Q: What does PBEsol give for NiPd [P-6m2, No. 187]?
A: The second-order elastic constant C12 is 161.9 GPa, the second-order elastic constant C13 is 153.5 GPa, the second-order elastic constant C33 is 324.5 GPa, the second-order elastic constant C44 is 53.94 GPa, the maximum spin magnetic moment on a single atom is 0.806 Bohr magnetons and the isotropic Poisson ratio (VRH) is 0.359.